At the r²SCAN+rVV10 level, AlIrI₂Br₄ (P-1) shows a shear modulus of 6 GPa and a Young's modulus of 14 GPa.

At the DFT (r2SCAN) level, Hf₅TiC₆ (C2/m) shows a shear modulus of 191 GPa and a Young's modulus of 455 GPa.

At the DFT (r2SCAN) level, Ti₂TaO₃ (P-62m) shows a shear modulus of 109 GPa and a Young's modulus of 281 GPa.

According to DFT (r2SCAN), Ag₃TaS₄ (P-43m) has a shear modulus of 8 GPa and a Young's modulus of 24 GPa.

According to r²SCAN+rVV10, Ba₂RuH₆ (Fm-3m) has a shear modulus of 23 GPa and a Young's modulus of 59 GPa.

At the DFT (LDA) level, Ag₂Hg₂SiSe₃S₂ (P1) shows a shear modulus of 15 GPa and a Young's modulus of 42 GPa.

At the r²SCAN+rVV10 level, NaSbO₂(OH)₂ (P2₁/c) shows a shear modulus of 59 GPa and a Young's modulus of 143 GPa.

According to DFT (r2SCAN), Cs₂Hg₃C₂₂ (P2/m) has a shear modulus of 60 GPa and a Young's modulus of 147 GPa.